Computed values

r²SCAN run on Ca₂Bi₂O₅ in P-1, (11-1) slab (remark: perhaps lowered by a distortion) finished: surface energy per unit area = 0.55 J/m²
r²SCAN run on Ca₃Ag₃In₈ in Immm, (001) slab finished: surface energy per unit area = 0.73 J/m²
r²SCAN run on NaLi₂AsO₄ in Pmn2₁, (230) slab finished: surface energy per unit area = 0.52 J/m²
r2SCAN+rVV10 run on Ga₅SnSb₃Te in P1, (232) slab finished: surface energy per unit area = 0.68 J/m²